At the r2SCAN meta-GGA level, SrCeIr$_4$Ge$_4$(103) surface (No. 123) shows a work function of 3.9 eV. According to r2SCAN meta-GGA, TmPdGa$_2$(010) surface (No. 63) has a work function of 4.5 eV. At the vdW-DF3-opt2 level, SnTe$_2$(12-31) surface (No. 164) shows a work function of 4.7 eV. According to r2SCAN meta-GGA, MgPa$_3$O$_8$(111) surface (No. 221) has a work function of 3.4 eV. At the r2SCAN meta-GGA level, Mg$_3$Pt$_5$(221) surface (No. 65) shows a work function of 4.6 eV. According to DFT (PBEsol), L12 Pd$_3$Sn(111) surface has a work function of 4.8 eV. According to r2SCAN+D4, TaS$_5$(001) surface (No. 11) has a work function of 4.9 eV. According to r2SCAN meta-GGA, the (210) surface of orthorhombic TiNiSi (Pnma) (no spin) has a work function of 4.6 eV. According to r2SCAN meta-GGA, Re$_3$Fe(102) surface (No. 139) has a work function of 4.5 eV. According to r2SCAN+rVV10, TiSeBr(001) surface (No. 11) has a work function of 5.3 eV. At the r2SCAN+rVV10 level, Ca$_2$Pd$_3$Cu(21-31) surface (No. 166) shows a work function of 3.3 eV. At the r2SCAN+rVV10 level, Ta$_4$BTe$_8$(110) surface (No. 55) shows a work function of 5.1 eV.